DFT results

Calculations on As incorporated at one Si lattice site in the surface plane of NiSi(111) with mixed Ni–Si termination (cell edges b₀ < a₀ < c₀) with rev-vdW-DF2 (remark: this method missed its lab check on pure metals) yield a substitution energy (As taken from gaseous AsH3 minus 3/2 H2, Si returned to solid Si) of -1.34 eV and a segregation energy (from the like site 4.9 Å deep, negative if this site is favored) of -1.20 eV.

With r²SCAN+rVV10, we obtain for polar orthorhombic (Pca21) ZrO2 with Pb on 6.25% of the cation sites and compensating vacancies on 3.12% of the O sites (stress-free, one quasi-random Zr30Pb2O62 cell) a density of 6.274 g/cm³ and an effective polar phonon frequency of 295 cm-1.

Calculations on an interstitial fluorine atom adjacent to a substitutional fluorine impurity at the oxygen site in alpha-quartz silicon(IV) oxide [#154] (charge 0, C1 symmetry, local vibrational mode: the 2nd highest of 2, in a phonon gap) with r2SCAN (remark: its lab check passed, but had no case like this; may lie within the host's longitudinal optical band) yield an isotope shift of the harmonic wavenumber (³⁰Si in place of ²⁸Si at a Si 1.59 Å from the defect's F) of -11.4 cm-1.

Calculations on a surface O atom (bonded to Ir, and to C of the adsorbate; 0.8 Å above the adsorbate-free surface's top heavy atom) beside intact adsorbed CoCp(CO)2 on Ir(111), with a quarter layer of O in fcc hollows (2×2) (coverage 0.98 per nm²) with r²SCAN ΔSCF on r²SCAN+rVV10 geometries (remark: its lab check passed, but had no case like this; partly dissociated, with a bond stretched by over 18%; at best metastable, as a reacted form is lower; a bond of the surface opens) yield a core-level O 1s binding energy (from the Fermi level, calibrated to one measured line) of 530.21 eV.

With LAK on r²SCAN geometries, we obtain for an O atom (bonded to 1 Ga and 2 Zn; 3.20 Å from the defect) at an O vacancy (charge 0; the missing O was bonded to 2 Ga and 2 Zn; nearest metals Ga at 1.4 Å, Zn at 1.6 Å, Zn at 2.3 Å, Ga at 2.4 Å and Zn at 3.5 Å) in amorphous InGaZnO4 (remark: such values missed their lab check; a learned potential made the glass) a quadrupole coupling C_Q of ¹⁷O of 4.94 MHz.

Calculations on AlMe2(OiPr) adsorbed on TiN(111), with a full layer of O in the places of the next N (non-dissociative adsorption, θ = 1.08 nm⁻²) with r²SCAN+rVV10 (remark: an idealized termination; a bond of the surface opens) yield a net Bader charge on the adsorbate of 0.24 e and a work function change on adsorption of -1.52 eV.

Calculations on an R-type WS₂ homobilayer switching from AbA BcB to AbA CaC stacking by interlayer sliding (-1% equibiaxial strain, bottom-up stacking notation, uppercase anions) with LDA (remark: the same calculation in r2SCAN+rVV10 missed its lab check) yield a width of a shear domain wall (Frenkel-Kontorova model) of 4.11 nm.

Calculations on a free-standing Hf₀.₅Zr₀.₅O₂ slab (parent phase: polar orthorhombic Pca21, orientation: (111), cation layers: 3) (Ps along c, interleaved Hf and Zr atomic layers, double-sided H₂O adsorption, 4 per side per 45 Å² cell) with LDA on r²SCAN+rVV10 geometries (remark: not checked against measurements) yield an energy of the crystal that it was cut from relative to the bulk monoclinic (P21/c) phase of 43.3 meV per cation.